Crystal & Symmetry & System & Theory & Remark & Result \\
\hline
hydroxylated (0001) face of La$_{2}$O$_{3}$ in the hexagonal phase with an areal density of 10.0 OH per nm² & - & band of the umbrella of CH3 bonded to Si (3 modes per cell) at the reacting site after the step O-H* + SiMe3(NMe2) → O-SiMe3* + HNMe2, 1.2 nm² cell & DFT-PBEsol & not checked against measurements; one of several forms of this termination; the product may have lower forms & infrared intensity (per cell, field normal to the surface) 21 km/mol \\
vanadium nitride & P$\bar{6}$m2, no. 187 & diffusion of interstitial Cr & DFT-r2SCAN & - & Bader charge of Cr (in the lowest state) 0.41 e; magnetic moment of Cr (in the lowest state) 0 μB; relaxation volume (in the lowest state) 17.3 Å³; shortest Cr-N distance (in the lowest state) 1.65 Å; shortest Cr-V distance (in the lowest state) 2.12 Å \\
amorphous In-Ga-Zn oxide (In:Ga:Zn = 2:1:2) & - & O atom (bonded to 3 In and 1 Zn; 3.63 Å from the defect) at interstitial H (charge +1; as a hydroxyl; nearest metals Zn at 2.5 Å, In at 2.7 Å, Zn at 2.7 Å, In at 2.8 Å and In at 3.5 Å) & LAK on r²SCAN geometries & such values missed their lab check; a learned potential made the glass; includes a lasting rearrangement of the glass & quadrupole coupling C_Q of ¹⁷O 2.48 MHz \\
amorphous In$_{2}$O$_{3}$ & - & O atom (bonded to 4 In; 3.92 Å from the defect) at an O vacancy with one H 2.1 Å away (charge -1; as H on metal; the missing O was bonded to 3 In; the metals nearest to the vacant site are In at 1.6 Å, In at 1.8 Å, In at 2.1 Å, In at 3.6 Å and In at 3.8 Å) & LAK on r²SCAN geometries & such values missed their lab check; a learned potential made the glass; it may ionize in a larger cell; metals trap two of the electrons, and in HSE06 such forms are almost never as stable as charge +1 & quadrupole coupling C_Q of ¹⁷O -1.95 MHz \\
otherwise clean GaN(10$\bar{1}$0) surface & - & reaction NH3(g) + Cl* → NH2* + HCl(g) (exchange with a surface group; the molecule's H atom bonds to the surface group's Cl atom, and the rest of the molecule stays on the surface) at a surface Ga atom, a neighbouring N bears H, 1.32 nm² cell & r²SCAN+rVV10 & - & zero-point correction to the activation barrier (from the adsorbed state) -0.17 eV; zero-point correction to the transition-state energy (relative to the separated reactants) -0.04 eV; zero-point correction to the adsorption energy before reaction 0.13 eV; zero-point correction to the reaction energy (from the separated reactants to the separated products) -0.11 eV \\
cassiterite (tin dioxide) & - & vanadium at an interstitial site, in the lowest form on its migration path & DFT-r2SCAN & the supercell may bias an open shell's anisotropy; not checked against measurements & lowest principal value of the elastic dipole (positive if it expands the crystal) (charge +4, Fermi level at the valence band top) 10.3 eV; middle principal value of the elastic dipole (positive if it expands the crystal) (charge +4, Fermi level at the valence band top) 11.7 eV; highest principal value of the elastic dipole (positive if it expands the crystal) (charge +4, Fermi level at the valence band top) 20.5 eV \\
aqueous Ga(OH)$_{2}$(H$_{2}$O)-AsH$_{2}$ + HF reaction (Ga–As cleavage, GaAs cluster model) & - & 2 further explicit waters, etchant at 1 mol/L, a path on which the metal first binds the new group & PBE0-D3(BJ)/SMD//B3LYP-D4 & this method missed its lab check; the change with temperature is unreliable; the metal has fewer neighbors than in many solids, so may react far more easily than its film; the metal may hold too few waters; ωB97M-V's barriers on metals are below measured ones & log10 of the Eyring rate per bond in s⁻¹ (80 °C, 1 mol/L of etchant) 2.7 \\
solid Ba(C5Me5)2(thf)2 & - & molecular crystal, space group C2/c, 4 formula units per primitive cell & PBE0-D4//rev-vdW-DF2 & the same calculation in rev-vdW-DF2 missed its lab check on differences between like compounds & sublimation enthalpy at 298 K 154.9 kJ/mol \\
amorphous In-Ga-Zn-O (In:Ga:Zn = 2:1:3) & - & In atom (bonded to 5 O; to 6 O without the defect; 2.44 Å from the defect) at an O vacancy (charge +2; the missing O was bonded to 2 In and 2 Zn; nearest metals In at 2.4 Å, In at 2.4 Å, Zn at 2.6 Å, Zn at 3.4 Å and Zn at 3.5 Å) & DFT-r2SCAN & not checked against measurements; a learned potential made the glass; without the cell's charged background, about 0.2 eV higher per unit of positive charge; with the core hole its sign may differ & initial-state In 1s binding-energy shift (relative to its element's mean in the defect-free film) 0.19 eV; initial-state In 1s binding-energy shift (relative to the same atom without the defect) 0.22 eV \\
polar orthorhombic (Pca21) HfO2 with Ga on 9.38% of the cation sites and V on 9.38% of the cation sites & - & stress-free, one quasi-random Hf26Ga3V3O64 cell, single domain, axis 1 the long one and 3 along the polarization as counted from fluorite & DFT (LDA) & not checked against measurements; uncertain, as one strain is very soft; functionals disagree widely & piezoelectric constant d33 -3.8 pm/V \\
zinc-blende ZnS & F-43m & vacancy of S next to interstitial H, charge -1, atom: Zn with 3 S at 2.43 to 2.69 Å and 1 Zn at 2.44 Å, 1.9 Å from the defect & r²SCAN ΔSCF & such values missed their lab check, which had only other elements & core-level Zn 2p binding-energy shift (relative to the perfect crystal) -0.99 eV; initial-state part of the Zn 2p shift (relative to the perfect crystal) -0.85 eV; final-state (screening) part of the Zn 2p shift (relative to the perfect crystal) -0.14 eV \\
bare (110)-oriented tantalum surface & - & ordered monolayer of the phosphonic acid C12H24F3O3P (R-PO(OH)2 → RPO3H* + ½ H2, R = 12,12,12-trifluorododecyl) & optB88-vdW on rev-vdW-DF2 geometries & not checked against measurements; a small difference, which magnifies errors & reaction energy per added molecule (on going from 3.26 to 3.72 per nm², negative if favourable) -3.0 eV; reaction energy per added molecule (on going from 3.72 to 4.35 per nm², negative if favourable) -4.7 eV \\
gaseous C3F8 & - & name: octafluoropropane & G0W0@ωB97X-D3(BJ)//ωB97X-D3(BJ) & not checked against measurements & binding energy of occupied level 8 (counted from the highest, with levels of like energy grouped) 20.2 eV; binding energy of occupied level 9 (counted from the highest, with levels of like energy grouped) 21.1 eV; binding energy of occupied level 10 (counted from the highest, with levels of like energy grouped) 21.8 eV; binding energy of occupied level 11 (counted from the highest, with levels of like energy grouped) 22.2 eV; binding energy of occupied level 12 (counted from the highest, with levels of like energy grouped) 23.6 eV; binding energy of occupied level 13 (counted from the highest, with levels of like energy grouped) 25.0 eV \\
3C-silicon carbide & F$\bar{4}$3m, no. 216 & Y replacing Si, charge +1, 2 unpaired electrons & DFT-PBEsol & from a small supercell, whose images affect the defect strongly & on-site force constant of Y (softest direction) 15.0 eV/Å²; on-site force constant of Y (intermediate direction) 17.1 eV/Å²; on-site force constant of Y (stiffest direction) 18.7 eV/Å² \\
amorphous gallium zinc oxide with an atomic Ga:Zn ratio of 1:5 & - & O atom (bonded to 4 Zn at 1.93 to 2.01 Å), defect-free, quenched sample 3 & HSE06 on r²SCAN geometries & such values missed their lab check; a learned potential made the glass & quadrupole coupling C_Q of ¹⁷O 2.73 MHz \\
the reaction Si(CH3)2(CHCH2)* → Si(CH3)(CHCH2)* + CH3* on Al/Cu-terminated θ-CuAl2(101) & - & - & harmonic transition-state theory on RPBE//rev-vdW-DF2 & the surface itself rearranges & log10 of the backward rate constant in s⁻¹ (300 °C, per site at unit coverages) 7.3 \\
surface reaction CH$_{3}$CH$_{2}$OH(ads) → CH$_{3}$CH$_{2}$O(ads) + H(ads) on Cp-covered Ir(111) (1.9 Cp nm⁻²) & - & 1.61 nm² cell & rev-vdW-DF2 & not checked against measurements; the layer has a lower arrangement that the search missed & reaction energy (each species adsorbed separately) 0.03 eV \\
reaction Al(iPr-amd)(CH3)2* → Al(iPr-amd)(CH3)* + CH3* on Al/Cu-terminated η2-CuAl(001) (axes b < c < a) & - & iPr-amd: N,N'-diisopropylacetamidinate & harmonic transition-state theory on RPBE//rev-vdW-DF2 & the reactant is unbound in this method, so this means little & log10 of the forward rate constant in s⁻¹ (200 °C) 13.0; log10 of the forward rate constant in s⁻¹ (300 °C) 13.1; log10 of the forward rate constant in s⁻¹ (400 °C) 13.1 \\
amorphous indium gallium oxide with an atomic In:Ga ratio of 2:1 & - & O atom (bonded to 2 In and 1 Ga at 1.86 to 2.21 Å), defect-free, quenched sample 5 & HSE06 on r²SCAN geometries & such values missed their lab check; a learned potential made the glass; the sign means little, as η is near 1 & quadrupole coupling C_Q of ¹⁷O 5.61 MHz \\
a shorted capacitor of wurtzite AlN (0001) between W(110) electrodes & - & 8 cation planes thick, bcc W strained to fit the film, abrupt single-domain model, polarized from bottom to top, with one N vacancy in the layer of cation plane 7 from the bottom, one per 42 Å², neutral cell, planes counted from the interface that the polarization points away from & r²SCAN+rVV10 & not checked against measurements & defect-induced band shift relative to the Fermi level in cation plane 1 -0.05 eV; defect-induced band shift relative to the Fermi level in cation plane 2 -0.24 eV; defect-induced band shift relative to the Fermi level in cation plane 3 -0.45 eV; defect-induced band shift relative to the Fermi level in cation plane 4 -0.65 eV; defect-induced band shift relative to the Fermi level in cation plane 5 -0.86 eV; defect-induced band shift relative to the Fermi level in cation plane 6 -1.06 eV \\
the aqueous cleavage of the Ge-F bond of [GeF4-F]⁻ by water (helped by HF) & - & 3 further explicit waters, etchant at 1 mol/L, associative path & r²SCAN-D4/SMD//B3LYP-D4 & this method missed its lab check; the change with temperature is unreliable & log10 of the Eyring rate per bond in s⁻¹ (80 °C, 1 mol/L of etchant) 2.5 \\
MgZnSe$_{2}$ & P$\bar{4}$m2, no. 115 & Bi replacing Mg, an ordered alloy, in the growth that favours it most, with chemical potentials relative to the elements of 0 eV for Bi and -2.22 eV for Mg & r²SCAN+rVV10 with HSE06 band edges + a polaron self-interaction correction & not checked against measurements & formation energy with Fermi level at valence band top (charge 0) 1.59 eV \\
amorphous In-Ga-Zn-O (In:Ga:Zn = 1:1:4) & - & Zn atom (bonded to 4 O; 2.50 Å from the defect) at interstitial H (charge -1; as a hydroxyl; nearest metals Zn at 2.5 Å, Zn at 2.5 Å, Zn at 2.5 Å, Zn at 2.8 Å and Ga at 3.2 Å) & HSE06 on r²SCAN geometries & such values missed their lab check; a learned potential made the glass; it may ionize in a larger cell; metals trap two of the electrons, and in HSE06 such forms are almost never as stable as charge +1; the sign means little, as η is near 1 & quadrupole coupling C_Q of ⁶⁷Zn -15.9 MHz \\
amorphous In-Ga-Zn-O (In:Ga:Zn = 4:1:1) & - & O atom (bonded to 2 In and 1 Zn; 2.61 Å from the defect) at interstitial H (charge -1; as H on metal; nearest metals Zn at 1.7 Å, In at 1.9 Å, In at 3.1 Å, Zn at 3.2 Å and In at 3.2 Å) & HSE06 on r²SCAN geometries & such values missed their lab check; a learned potential made the glass; usually not the lowest form at this charge & quadrupole coupling C_Q of ¹⁷O 6.07 MHz \\